Simulation summary

| Crystal | Symmetry | Case | Functional | Remark | Result |
|---|---|---|---|---|---|
| wurtzite BeO | P63mc | O vacancy | PBE0 | some electrons of v_O(-4) may be the host's own; v_O(-4) has rearranged away from the named sites; v_O(-4) may not be converged; the host may rearrange around v_O(-4) | metastable transition level above valence band (-3/-4) 9.13 eV |
| NO$_{3}$PSr$_{2}$ | Pnma, No. 62 | point defect V$_{\mathrm{O}}$, site 8d at 0.23 0.53 0.33 | DFT-HSE06 | further charges may be stable | transition level above valence band (+2/+1) 1.43 eV; transition level below conduction band (+2/+1) 3.82 eV; transition level above valence band (+1/0) 1.70 eV; transition level below conduction band (+1/0) 3.55 eV; transition level above valence band (0/-2) 4.70 eV; transition level below conduction band (0/-2) 0.55 eV |